Task: estimate the HISS result for V_O near the a-Al2O3/β-Ga2O3(-201) interface (1.1 Å into β-Ga2O3 from interface 1, site bonded to 3 Ga) (remark: one site in one model; shallow levels aren't counted).
Answer: favored defect charge state with the Fermi level at EV of β-Ga2O3 2 e and stable defect charge with Fermi energy at the conduction band bottom of β-Ga2O3 0.00 e